As4Ga5InP2 (space group Cm, #8), neutral antisite Ga on the As sublattice (GaAs) (site 2 of 4), 36-atom host supercell by mTASK -> maximum site-projected spin moment 0.003 μB
BiSb3Se4Te2 (space group P1, #1), Sn on the Sb site (SnSb) (site 2 of 3), 1 in every 9 substituted by rVV10 -> calculated largest gap near EF 0.211 eV, calculated HOMO-LUMO energy gap ΔEHL 0.000 eV
AlIrMnNb (space group F-43m, #216) by LDA (remark: doubtful: the average over energy may be far from the value at the Fermi level itself, and can even change the other way) -> density of states N(E) averaged over approximately EF ± 0.4 eV 0.331 states/eV per atom
Ge3S4Se4Sn (space group P1, #1) by LDA (remark: doubtful: it includes the strain energy of another functional's geometry) -> ΔE_mix vs. Pc GeSeS and Pc SnSeS 0.304 meV atom⁻¹